- dreyerite (BiVO4): hybrid DFT (HSE06) (remark: doubtful: it includes the strain energy of another functional's geometry) E_f -2.0 eV/atom
- rhombohedral Zn5S2SeTe2 (space group R3m): hybrid DFT (HSE06) E_f -0.8 eV/atom
- rhombohedral ZnSnS3 (space group R-3): DFT (LDA) E_f -0.6 eV/atom
- LiAgLuBiTe4 (space group P2/m): DFT-PBEsol E_f -0.7 eV/atom
- tetragonal Na2ScGaS4 (space group I-4): PET-OMAD-S (machine-learned potential) E_f -1.2 eV/atom
- tetragonal Ti2CuSn (space group P4/mmm): optPBE-vdW E_f -0.2 eV/atom
- Mg6CdZn (space group I4/mmm): PET-OMat-S (machine-learned potential) E_f 0.0 eV/atom
- cubic Zr6PtPd (space group Pm-3): MACE-MPA-0 (machine-learned potential) E_f -0.4 eV/atom